ferroelectric orthorhombic hafnium(IV) oxide, substitutional tungsten impurity at the hafnium site (W_Hf), charge 0, spin 1, about C1 symmetry, nucleus: Hf with 7 O at 2.03 to 2.25 Å, 3.48 Å from the atom with the most spin by HSE (remark: hardly checked against measurements for such a metal; the electron may be partly the host's own; the isotropic part lacks core polarization) => isotropic hyperfine coupling constant of ¹⁷⁷Hf 6.88 MHz, ¹⁷⁷Hf dipolar HFC A_dip (A∥ = A_iso + 2A_dip) 0.32 MHz